With r2SCAN, we obtain for phosphorus replacing silicon (P_Si) in beta-trisilicon tetranitride (charge +1, atom: Si with 4 N at 1.72 to 1.79 Å, 2.9 Å from the defect) a QTAIM atomic charge of Si in the ground state of 3.08 e and a Si Bader charge variation ΔQ with respect to the perfect lattice of 0.00 e.
With r²SCAN on r²SCAN+rVV10 geometries, we obtain for a surface Si atom (bonded to 3 O, and to O of the adsorbate; 1.2 Å below the adsorbate-free surface's top heavy atom) beside reacted iPrOH (split into C3H7O (on Si) and H (on O)) on dried a-SiO2 slab with a free OH coverage of 1.4 nm⁻² and strained Si exposed at the surface (surface coverage 0.69 nm⁻²) (remark: one small patch, and a learned potential made the glass; the surface is metastable, as it has a lower form; other products may be lower) a Q_Bader of Si (ground state) of 3.21 e and a q_Bader(Si) with the core hole (hole charge included) of 3.43 e.